We ran r²SCAN on FeNiRh2 (space group I4/mmm) and found that its optical reflectivity R at 450 nm is 72 %, its optical reflectivity R at 550 nm is 74 %, its optical reflectivity R at 633 nm is 73 % and its optical reflectivity R at 650 nm is 73 %.

When SnLa4GeTe2 (space group P2/m) is calculated with r2SCAN+rVV10, the Vzz(Sn) is -2.41 ×10²¹ V/m², the (Vxx − Vyy)/Vzz at the Sn site is 0.62, the Vzz(Ge) is 1.16 ×10²¹ V/m², the (Vxx − Vyy)/Vzz at the Ge site is 0.81, the size of the Ge NMR quadrupolar coupling CQ is 5.50 MHz and the Ge NQR frequency ν_NQR (highest line) is 0.867 MHz.

We ran HSE06 on C10H2Ag4O8 (space group P2_1/c) and found that its calculated band gap Eg is 3.37 eV.

We ran r²SCAN on Zn3Pt2Ca4 (space group C2/m) and found that its closest Pt–Zn contact distance is 2.57 Å and its closest Ca–Pt contact distance is 2.88 Å.

We ran r²SCAN on NbTi2Se4 (space group C2/m) and found that its largest on-site spin moment (sphere-integrated) is 1.13 Bohr magnetons.

When Au2Y6Se3S (space group C2/m) is calculated with r²SCAN, the Y 4d orbital occupancy per atom is 2.1, the mean energy of the filled yttrium 4d states measured from the Fermi level is -3.06 eV, the Au 5d orbital occupancy per atom is 9.5, the mean energy of the filled gold 5d states measured from the Fermi level is -5.23 eV, the Se 4p orbital occupancy per atom is 4.7 and the mean energy of the filled selenium 4p states measured from the Fermi level is -4.70 eV.

When Ru3Ta2Zr (space group P4/mmm) is calculated with r²SCAN, the fractional change in magnetic moment per fractional change in volume is -3.85 and the K is 206 GPa.

We ran r²SCAN on SnIr4Mg3 (space group Pmmm) and found that its Ir 5d partial density of states at the Fermi level per eV per Ir atom is 0.34, its Sn 5s partial density of states at the Fermi level per eV per Sn atom is 0.023 and its Sn 5p partial density of states at the Fermi level per eV per Sn atom is 0.15.

We ran r2SCAN + spin-orbit coupling on ZrAu2Te3 (space group C2/m) and found that its hole-band spin splitting is 0.00 meV, its VB spin-splitting coefficient α is 0.00 eV Å, its spin splitting ΔCB is 0.00 meV and its spin-splitting coefficient α for conduction electrons is 0.00 eV Å.

When PuBa4S6 (space group R-3c) is calculated with r2SCAN+rVV10, the closest Pu–S contact distance is 2.69 Å and the closest Ba–S contact distance is 3.11 Å.

We ran r2SCAN+U+rVV10 on AuCu2Cl6 (space group C2/c) and found that its (ρλ)_max (worst transport axis) is 126 ×10⁻¹⁶ Ω m² and its spin polarization of the current is -100 %.

We ran r²SCAN on Zr4SbN2S (space group P-6m2) and found that its optical reflectivity R at 450 nm is 52 %, its optical reflectivity R at 550 nm is 57 %, its optical reflectivity R at 633 nm is 61 % and its optical reflectivity R at 650 nm is 62 %.